Calculated properties

PBEsol on r2SCAN+rVV10 geometries predicts that a short-circuited Mo(110)/Hf0.5Zr0.5O2(001)/Mo(110) capacitor with a polar Pca2_1 film (8 cation planes thick, ordered alloy, bcc Mo strained to fit the film, abrupt single-domain model, polarization counted from cubic fluorite, with 1/2 O removed and 1/2 F added for each outermost cation at its top interface, at the bottom electrode) (remark: the same calculation in r2SCAN+rVV10 missed its lab check; includes any change in the interface's bonding) has a change in the electron barrier on polarization switching (pointing away from the electrode minus toward it) of 0.04 eV.
LDA on r2SCAN+rVV10 geometries gives a shorted capacitor of wurtzite Zn0.67Mg0.33O (0001) between Au(111) electrodes (8 cation planes thick, ordered alloy with zigzag chains of the rarer cation, fcc Au strained to fit the film, abrupt single-domain model) (remark: the same calculation in r2SCAN+rVV10 missed its lab check; an electrode reconstructed; a band edge may be pinned at the Fermi level; includes any change in the interface's bonding) a change in the electron barrier on polarization switching (pointing away from the electrode minus toward it) of 0.51 eV.
PBEsol with a finer k-mesh on r2SCAN+rVV10 geometries gives a shorted capacitor of polar (Pca21) ZrO2 (001) between W(110) electrodes (8 cation planes thick, bcc W strained to fit the film, abrupt single-domain model, polarization counted from cubic fluorite, with 1/2 O added for each outermost cation at its top interface, at the top electrode) (remark: the same calculation in r2SCAN+rVV10 missed its lab check; includes any change in the interface's bonding) a change in the electron barrier on polarization switching (pointing away from the electrode minus toward it) of 0.21 eV.
r2SCAN+rVV10 gives a short-circuited TiN(111)/Hf0.5Zr0.5O2(001)/TiN(111) capacitor with a polar Pca2_1 film and Ti-terminated electrodes (8 cation planes thick, ordered alloy, rock-salt TiN strained to fit the film, single domain, polarization counted from cubic fluorite, with Sn in place of all the outermost cations at its top interface, at the bottom electrode) (remark: this method missed its lab check; an interface reacted; includes any change in the interface's bonding) a change in the electron barrier on polarization switching (pointing away from the electrode minus toward it) of 0.38 eV and an effective screening length of 0.039 Å.
PBEsol with a finer k-mesh on r2SCAN+rVV10 geometries predicts that a shorted capacitor of polar (Pca21) ZrO2 (001) between Ti-ended TiN(111) electrodes (8 cation planes thick, rock-salt TiN strained to fit the film, abrupt single-domain model, polarization counted from cubic fluorite, with 1/2 F added for each outermost cation at its top interface, at the top electrode) (remark: the same calculation in r2SCAN+rVV10 missed its lab check; a band edge is near the Fermi level in r2SCAN+rVV10, so carriers may spill into the film; electrons in the film probably pin an interface's barrier; includes any change in the interface's bonding) has a change in the electron barrier on polarization switching (pointing away from the electrode minus toward it) of -0.08 eV.
RPBE on r2SCAN+rVV10 geometries predicts that a short-circuited W(110)/Hf0.5Zr0.5O2(001)/W(110) capacitor with a polar Pca2_1 film (8 cation planes thick, ordered alloy, bcc W strained to fit the film, abrupt single-domain model, polarization counted from cubic fluorite, with V in place of all the outermost cations and 1/2 O added for each outermost cation at its top interface, at the bottom electrode) (remark: the same calculation in r2SCAN+rVV10 missed its lab check; sensitive to spin; includes any change in the interface's bonding) has a change in the electron barrier on polarization switching (pointing away from the electrode minus toward it) of -0.40 eV.
RPBE on r2SCAN+rVV10 geometries gives the short-circuited Rh/o-Hf0.5Zr0.5O2/Rh heterostructure (polar Pca2_1 phase, all layers (111)-oriented) (6 cation planes thick, ordered alloy, fcc Rh strained to fit the film, abrupt single-domain model, polarization counted from cubic fluorite, with 1 O removed for each outermost cation at its top interface, at the top electrode) (remark: the same calculation in r2SCAN+rVV10 missed its lab check; includes any change in the interface's bonding) a change in the electron barrier on polarization switching (pointing away from the electrode minus toward it) of 0.26 eV.
LDA on r2SCAN+rVV10 geometries gives a shorted capacitor of polar (Pca21) HfO2 (001) between W-ended WN(0001) electrodes (8 cation planes thick, NiAs-type WN strained to fit the film, abrupt single-domain model, polarization counted from cubic fluorite) (remark: the same calculation in r2SCAN+rVV10 missed its lab check; the electrode is strained by up to 6.7%; includes any change in the interface's bonding) a change in the electron barrier on polarization switching (pointing away from the electrode minus toward it) of -0.48 eV.
r2SCAN+rVV10 gives a shorted capacitor of polar (Pca21) Hf0.5Zr0.5O2 (001) between RuAl(110) electrodes (8 cation planes thick, ordered alloy, CsCl-type RuAl strained to fit the film, abrupt single-domain model, polarization counted from cubic fluorite, with 1/2 H added for each outermost cation at its top interface, at the top electrode) (remark: this method missed its lab check; includes any change in the interface's bonding) a change in the electron barrier on polarization switching (pointing away from the electrode minus toward it) of -0.42 eV and an effective screening length of -0.033 Å.
r2SCAN+rVV10 predicts that a shorted capacitor of wurtzite Ga0.67Sc0.33N (0001) between Ir(111) electrodes (8 cation planes thick, ordered alloy with zigzag chains of the rarer cation, fcc Ir strained to fit the film, abrupt single-domain model) (remark: this method missed its lab check; includes any change in the interface's bonding) has a change in the electron barrier on polarization switching (pointing away from the electrode minus toward it) of -0.50 eV and an effective screening length of -0.019 Å.
TASK on r2SCAN+rVV10 geometries predicts that a shorted capacitor of polar (Pca21) ZrO2 (001) between Mo(110) electrodes (8 cation planes thick, bcc Mo strained to fit the film, abrupt single-domain model, polarization counted from cubic fluorite, with 1/2 O removed and 1/2 N added for each outermost cation at its top interface, at the top electrode) (remark: the same calculation in r2SCAN+rVV10 missed its lab check; includes any change in the interface's bonding) has a change in the electron barrier on polarization switching (pointing away from the electrode minus toward it) of 0.82 eV.
TASK on r2SCAN+rVV10 geometries predicts that a short-circuited metal-insulator-metal stack (metal: Pt(111), insulator: wurtzite Al0.67Sc0.33N(0001)) (8 cation planes thick, ordered alloy with zigzag chains of the rarer cation, fcc Pt strained to fit the film, single domain, with 1/3 O added for each outermost cation at its top interface, at the bottom electrode) (remark: the same calculation in r2SCAN+rVV10 missed its lab check; an interface reacted; includes any change in the interface's bonding) has a change in the electron barrier on polarization switching (pointing away from the electrode minus toward it) of -0.59 eV.
spin-polarized r2SCAN+rVV10 on geometries relaxed without spin gives a short-circuited IrO2(100)/Hf0.5Zr0.5O2(001)/IrO2(100) capacitor with a polar Pca2_1 film and O-terminated electrodes (8 cation planes thick, ordered alloy, rutile IrO2 strained to fit the film, abrupt single-domain model, polarization counted from cubic fluorite, with 1/2 O added and 1/2 H added for each outermost cation at its top interface, at the bottom electrode) (remark: the same calculation in r2SCAN+rVV10 missed its lab check; sensitive to spin; includes any change in the interface's bonding) a change in the electron barrier on polarization switching (pointing away from the electrode minus toward it) of 1.94 eV.
RPBE on r2SCAN+rVV10 geometries gives a short-circuited capacitor of tetragonal P4mm PbZr0.5Ti0.5O3(001) with Ir-terminated IrAl(001) electrodes (16 cation planes thick, ending in (Zr,Ti)O2 below and PbO above, ordered alloy, CsCl-type IrAl strained to fit the film, abrupt single-domain model, at the bottom electrode) (remark: the same calculation in r2SCAN+rVV10 missed its lab check; the electrode is strained by up to 5.7%; sensitive to the k-mesh; carriers spilled into the film in r2SCAN+rVV10, so barriers and fields reflect a pinned band edge, not the interface; includes any change in the interface's bonding) a change in the electron barrier on polarization switching (pointing away from the electrode minus toward it) of 1.33 eV.
PBEsol on r2SCAN+rVV10 geometries gives a short-circuited metal-insulator-metal stack (metal: W(110), insulator: wurtzite Al0.67Sc0.33N(0001)) (8 cation planes thick, ordered alloy with zigzag chains of the rarer cation, bcc W strained to fit the film, abrupt single-domain model, with 1/3 N removed for each outermost cation at its top interface, at the bottom electrode) (remark: the same calculation in r2SCAN+rVV10 missed its lab check; includes any change in the interface's bonding) a change in the electron barrier on polarization switching (pointing away from the electrode minus toward it) of -0.46 eV.
PBEsol with a finer k-mesh on r2SCAN+rVV10 geometries gives a shorted capacitor of polar (Pca21) Hf0.5Zr0.5O2 (001) on Ti-ended TiN(111) and under Pd(111) (8 cation planes thick, ordered alloy, rock-salt TiN and fcc Pd strained to fit the film, abrupt single-domain model, polarization counted from cubic fluorite, at the top electrode) (remark: the same calculation in r2SCAN+rVV10 missed its lab check; the top electrode is strained by up to 5.4%; includes any change in the interface's bonding) a change in the electron barrier on polarization switching (pointing away from the electrode minus toward it) of -1.20 eV.